Formula, Case, Method, Remark, Result
aqueous-phase scission of the silicon–germanium bond in Si(GeH₃)(OH)₂-GeH₃ (a molecular model for SiGe) by H₃PO₄, "3 further explicit waters, etchant at 1 mol/L, associative path", r2SCAN-D4/SMD//B3LYP-D4, this method missed its lab check, "Gibbs free energy of the reactant complex relative to the separated reactants at 25 °C 9.0 kJ/mol; ΔG of TS1 for Si-O bond formation at 25 °C with respect to the separate reactants 61.0 kJ/mol; ΔG for forming the first intermediate, an adduct, from the separate reactants at 25 °C 52.8 kJ/mol; Gibbs free energy of TS2 (Si–Ge bond cleavage) relative to the separated reactants at 25 °C 71.7 kJ/mol; Gibbs free energy change at 25 °C from the separated reactants to the second intermediate, with the bond broken and a new group bonded to the central atom 49.5 kJ/mol; ΔG_PC relative to isolated reactants (T = 25 °C) -79.3 kJ/mol"
aqueous Si–Sn oxidation reaction between H₂O₂ and the SiF₃–SnH₃ molecular cluster model of SiGeSn, "3 further explicit waters, etchant at 1 mol/L, multistep oxidation", r2SCAN-D4/SMD//B3LYP-D4, this method missed its lab check, "Gibbs free energy of the reactant complex relative to the separated reactants at 25 °C 24.1 kJ/mol; ΔG‡(TS1) vs. separated reactants (Si–O formation + H transfer, 25 °C) 23.0 kJ/mol; Gibbs free energy change for forming the intermediate adduct from the separated reactants at 25 °C 11.7 kJ/mol; ΔG(TS2) vs. separated reactants (Sn–O forming, Si–Sn and O–O breaking, H transfer, 25 °C) 57.3 kJ/mol; ΔG_PC relative to isolated reactants (T = 25 °C) -464.0 kJ/mol"
Si–H bond cleavage in the silicon cluster model SiH(SiH₃)₂-H by HF₂⁻ in aqueous solution, "1 further explicit water, etchant at 1 mol/L, associative path", ωB97M-V/SMD//B3LYP-D4, "this method missed its lab check; with so few waters the separated reactants lie too high, so the etchant seems too reactive", "Gibbs free energy of the reactant complex relative to the separated reactants at 25 °C 33.8 kJ/mol; ΔG of TS1 for Si-F bond formation at 25 °C with respect to the separate reactants 66.0 kJ/mol; Gibbs free energy change for forming the intermediate adduct from the separated reactants at 25 °C 60.9 kJ/mol; Gibbs energy of the second transition state relative to the separated reactants (Si-F forms, Si-H breaks and H transfer, 25 °C) 83.5 kJ/mol; ΔG_PC relative to isolated reactants (T = 25 °C) -49.2 kJ/mol"
wet-etch step in which aqueous F⁻ breaks the Si-C bond of the SiC or SiCO model cluster Si(OH)₂F-CH₂SiH₃, "3 further explicit waters, etchant at 1 mol/L, associative path", PBE0-D3(BJ)/SMD//B3LYP-D4, this method missed its lab check, Gibbs free energy of the reactant complex relative to the separated reactants at 25 °C 11.3 kJ/mol; ΔG of TS1 for Si-F bond formation at 25 °C with respect to the separate reactants 40.0 kJ/mol; Gibbs free energy change for forming the intermediate adduct from the separated reactants at 25 °C 23.1 kJ/mol; Gibbs free energy change ΔG on going from the separated reactants to the second TS (Si–C scission and hydrogen transfer) at 25 °C 142.0 kJ/mol; ΔG_PC relative to isolated reactants (T = 25 °C) -65.9 kJ/mol